Simulation summary

ZnCuAgGeTe4 [I-4, no. 82] by Boltzmann equation in r²SCAN (remark: without scattering by electrons) → ratio of the best direction's lattice thermal conductivity to the worst's at 300 K by the Boltzmann equation in r2SCAN 1.24, lattice thermal conductivity in its worst direction at 300 K by the Boltzmann equation in r2SCAN 2.84 W/(m K), mean lattice thermal conductivity at 300 K by the Boltzmann equation in r2SCAN 3.29 W/(m K), mean lattice thermal conductivity in r2SCAN at 300 K in grains of 20 nm 1.03 W/(m K)
RuY3O6 [R-3, no. 148] by Boltzmann equation in r²SCAN (remark: without scattering by spins) → ratio of the best direction's lattice thermal conductivity to the worst's at 300 K by the Boltzmann equation in r2SCAN 1.34, lattice thermal conductivity in its worst direction at 300 K by the Boltzmann equation in r2SCAN 6.23 W/(m K), mean lattice thermal conductivity in r2SCAN at 300 K 7.64 W/(m K)
manganese(II) aluminate spinel [Fd-3m, no. 227] by Boltzmann equation in r²SCAN+rVV10 (remark: without scattering by spins) → ratio of the best direction's lattice thermal conductivity to the worst's at 300 K by the Boltzmann equation in r2SCAN 1.00, lattice thermal conductivity in its worst direction at 300 K by the Boltzmann equation in r2SCAN 17.75 W/(m K), mean lattice thermal conductivity at 300 K by the Boltzmann equation in r2SCAN 17.75 W/(m K)
rutile-type palladium difluoride by Boltzmann equation in r²SCAN (remark: without scattering by spins) → ratio of the best direction's lattice thermal conductivity to the worst's at 300 K by the Boltzmann equation in r2SCAN 1.57, lattice thermal conductivity in its worst direction at 300 K by the Boltzmann equation in r2SCAN 9.11 W/(m K), mean lattice thermal conductivity in r2SCAN at 300 K 10.8 W/(m K)
AuY2Se [Cmcm, no. 63] by Boltzmann equation in r²SCAN (remark: without scattering by electrons; metallic, and in good metals electrons carry most of the heat; the lattice part leaves out scattering by electrons, so may be too high) → ratio of the best direction's lattice thermal conductivity to the worst's at 300 K by the Boltzmann equation in r2SCAN 2.68, lattice thermal conductivity in its worst direction at 300 K by the Boltzmann equation in r2SCAN 2.48 W/(m K), mean lattice thermal conductivity in r2SCAN at 300 K 4.9 W/(m K)
SnCaTeO6 [P312, no. 149] by Boltzmann equation in r²SCAN → ratio of the best direction's lattice thermal conductivity to the worst's at 300 K by the Boltzmann equation in r2SCAN 2.41, lattice thermal conductivity in its worst direction at 300 K by the Boltzmann equation in r2SCAN 5.20 W/(m K), mean width of the phonons, as a share of their frequency, in r2SCAN at 300 K 0.9 %, mean lattice thermal conductivity at 300 K by the Boltzmann equation in r2SCAN 10.10 W/(m K)
chalcopyrite copper indium ditelluride by Boltzmann equation in r²SCAN+rVV10 → ratio of the best direction's lattice thermal conductivity to the worst's at 300 K by the Boltzmann equation in r2SCAN 1.02, lattice thermal conductivity in its worst direction at 300 K by the Boltzmann equation in r2SCAN 8.02 W/(m K), mean width of the phonons, as a share of their frequency, in r2SCAN with dispersion forces at 300 K 1.4 %, mean lattice thermal conductivity at 300 K by the Boltzmann equation in r2SCAN 8.12 W/(m K); vs observed: thermal conductivity 4.9 W/(m K) (chalcopyrite, 300 K)
MgP2 [Pna2_1, no. 33] by Boltzmann equation in r²SCAN+rVV10 → ratio of the best direction's lattice thermal conductivity to the worst's at 300 K by the Boltzmann equation in r2SCAN 1.33, lattice thermal conductivity in its worst direction at 300 K by the Boltzmann equation in r2SCAN 10.13 W/(m K), mean width of the phonons, as a share of their frequency, in r2SCAN with dispersion forces at 300 K 1.0 %, mean lattice thermal conductivity at 300 K by the Boltzmann equation in r2SCAN 11.47 W/(m K)
trimagnesium diphosphide [P4_2/nmc, no. 137] by Boltzmann equation in r²SCAN+rVV10 → ratio of the best direction's lattice thermal conductivity to the worst's at 300 K by the Boltzmann equation in r2SCAN 1.06, lattice thermal conductivity in its worst direction at 300 K by the Boltzmann equation in r2SCAN 4.81 W/(m K), mean width of the phonons, as a share of their frequency, in r2SCAN with dispersion forces at 300 K 1.6 %, mean lattice thermal conductivity at 300 K by the Boltzmann equation in r2SCAN 4.99 W/(m K)
BiCdP [C2, no. 5] by Boltzmann equation in r²SCAN+rVV10 (remark: without scattering by electrons) → ratio of the best direction's lattice thermal conductivity to the worst's at 300 K by the Boltzmann equation in r2SCAN 1.75, lattice thermal conductivity in its worst direction at 300 K by the Boltzmann equation in r2SCAN 1.26 W/(m K), mean lattice thermal conductivity in r2SCAN with dispersion forces at 300 K 1.65 W/(m K)
Pd6Ag2S [Fm-3m] by Boltzmann equation in r²SCAN (remark: without scattering by electrons; metallic, and in good metals electrons carry most of the heat; the lattice part leaves out scattering by electrons, so may be too high) → ratio of the best direction's lattice thermal conductivity to the worst's at 300 K by the Boltzmann equation in r2SCAN 1.00, lattice thermal conductivity in its worst direction at 300 K by the Boltzmann equation in r2SCAN 1.60 W/(m K), mean lattice thermal conductivity at 300 K by the Boltzmann equation in r2SCAN 1.60 W/(m K)
hexagonal InFeO3 by Boltzmann equation in r²SCAN (remark: without scattering by spins) → ratio of the best direction's lattice thermal conductivity to the worst's at 300 K by the Boltzmann equation in r2SCAN 1.15, lattice thermal conductivity in its worst direction at 300 K by the Boltzmann equation in r2SCAN 17.59 W/(m K), mean lattice thermal conductivity in r2SCAN at 300 K 19.32 W/(m K)
ZnInAlS4 [I-4] by Boltzmann equation in r²SCAN+rVV10 → ratio of the best direction's lattice thermal conductivity to the worst's at 300 K by the Boltzmann equation in r2SCAN 1.13, lattice thermal conductivity in its worst direction at 300 K by the Boltzmann equation in r2SCAN 9.23 W/(m K), mean width of the phonons, as a share of their frequency, in r2SCAN with dispersion forces at 300 K 1.2 %, mean lattice thermal conductivity at 300 K by the Boltzmann equation in r2SCAN 9.63 W/(m K)
In4BiP3 [Amm2] by Boltzmann equation in r²SCAN+rVV10 (remark: without scattering by electrons; metallic, and in good metals electrons carry most of the heat; the lattice part leaves out scattering by electrons, so may be too high) → ratio of the best direction's lattice thermal conductivity to the worst's at 300 K by the Boltzmann equation in r2SCAN 1.38, lattice thermal conductivity in its worst direction at 300 K by the Boltzmann equation in r2SCAN 6.04 W/(m K), mean lattice thermal conductivity in r2SCAN with dispersion forces at 300 K 6.85 W/(m K)
NiPtF6 [R-3] by Boltzmann equation in r²SCAN (remark: without scattering by spins) → ratio of the best direction's lattice thermal conductivity to the worst's at 300 K by the Boltzmann equation in r2SCAN 1.46, lattice thermal conductivity in its worst direction at 300 K by the Boltzmann equation in r2SCAN 10.59 W/(m K), mean lattice thermal conductivity in r2SCAN at 300 K 12.22 W/(m K)
GaHgSbTe [R3m, no. 160] by Boltzmann equation in r²SCAN+rVV10 (remark: without scattering by electrons) → ratio of the best direction's lattice thermal conductivity to the worst's at 300 K by the Boltzmann equation in r2SCAN 1.86, lattice thermal conductivity in its worst direction at 300 K by the Boltzmann equation in r2SCAN 1.15 W/(m K), mean lattice thermal conductivity in r2SCAN with dispersion forces at 300 K 1.81 W/(m K)
GaIn7Sb8 [F-43m, no. 216] by Boltzmann equation in r²SCAN+rVV10 (remark: without scattering by electrons) → ratio of the best direction's lattice thermal conductivity to the worst's at 300 K by the Boltzmann equation in r2SCAN 1.00, lattice thermal conductivity in its worst direction at 300 K by the Boltzmann equation in r2SCAN 11.28 W/(m K), mean lattice thermal conductivity at 300 K by the Boltzmann equation in r2SCAN 11.28 W/(m K)
BeMgTe2 [I-42d, no. 122] by Boltzmann equation in r²SCAN → ratio of the best direction's lattice thermal conductivity to the worst's at 300 K by the Boltzmann equation in r2SCAN 1.14, lattice thermal conductivity in its worst direction at 300 K by the Boltzmann equation in r2SCAN 14.62 W/(m K), mean width of the phonons, as a share of their frequency, in r2SCAN at 300 K 0.5 %, mean lattice thermal conductivity at 300 K by the Boltzmann equation in r2SCAN 16.03 W/(m K)
La4Te7 [P-42m] by Boltzmann equation in r²SCAN+rVV10 (remark: without scattering by electrons; metallic, and in good metals electrons carry most of the heat; the lattice part leaves out scattering by electrons, so may be too high) → ratio of the best direction's lattice thermal conductivity to the worst's at 300 K by the Boltzmann equation in r2SCAN 1.33, lattice thermal conductivity in its worst direction at 300 K by the Boltzmann equation in r2SCAN 2.33 W/(m K), mean lattice thermal conductivity in r2SCAN with dispersion forces at 300 K 2.84 W/(m K)
Zn3Se2S [Cc] by Boltzmann equation in r²SCAN → ratio of the best direction's lattice thermal conductivity to the worst's at 300 K by the Boltzmann equation in r2SCAN 1.14, lattice thermal conductivity in its worst direction at 300 K by the Boltzmann equation in r2SCAN 13.69 W/(m K), mean width of the phonons, as a share of their frequency, at 300 K by the Boltzmann equation in r2SCAN 1.22 %, mean lattice thermal conductivity in r2SCAN at 300 K 14.6 W/(m K)
CaCoN [P42/mmc] by Boltzmann equation in r²SCAN (remark: without scattering by spins) → ratio of the best direction's lattice thermal conductivity to the worst's at 300 K by the Boltzmann equation in r2SCAN 3.90, lattice thermal conductivity in its worst direction at 300 K by the Boltzmann equation in r2SCAN 7.48 W/(m K), mean lattice thermal conductivity at 300 K by the Boltzmann equation in r2SCAN 21.94 W/(m K), mean lattice thermal conductivity in r2SCAN at 300 K in grains of 50 nm 13.3 W/(m K)
FeMn2O5 [Cmcm, no. 63] by Boltzmann equation in r²SCAN+rVV10 (remark: without scattering by electrons or spins; metallic, and in good metals electrons carry most of the heat; the lattice part leaves out scattering by electrons, so may be too high) → ratio of the best direction's lattice thermal conductivity to the worst's at 300 K by the Boltzmann equation in r2SCAN 1.72, lattice thermal conductivity in its worst direction at 300 K by the Boltzmann equation in r2SCAN 3.03 W/(m K), mean lattice thermal conductivity at 300 K by the Boltzmann equation in r2SCAN 4.03 W/(m K)
zinc-blende ZnS [F-43m] by Boltzmann equation in r²SCAN → ratio of the best direction's lattice thermal conductivity to the worst's at 300 K by the Boltzmann equation in r2SCAN 1.00, lattice thermal conductivity in its worst direction at 300 K by the Boltzmann equation in r2SCAN 36.06 W/(m K), mean width of the phonons, as a share of their frequency, in r2SCAN at 300 K 1.8 %, mean lattice thermal conductivity at 300 K by the Boltzmann equation in r2SCAN 36.06 W/(m K); vs observed: thermal conductivity 26.4 W/(m K) (zincblende, 273 K, natural mineral)
Lu2CdO4 [Fd-3m] by Boltzmann equation in r²SCAN → ratio of the best direction's lattice thermal conductivity to the worst's at 300 K by the Boltzmann equation in r2SCAN 1.00, lattice thermal conductivity in its worst direction at 300 K by the Boltzmann equation in r2SCAN 12.14 W/(m K), mean width of the phonons, as a share of their frequency, in r2SCAN at 300 K 1.9 %, mean lattice thermal conductivity at 300 K by the Boltzmann equation in r2SCAN 12.14 W/(m K)